Computed values

## rock-salt barium monoxide, on the r2SCAN structure
LC-ωPBE results
calculated direct gap E$_{g}$^dir: 8.55 eV
lab value: smallest direct gap 3.98 eV (NaCl type, single crystal, 2 K, direct gap at X point)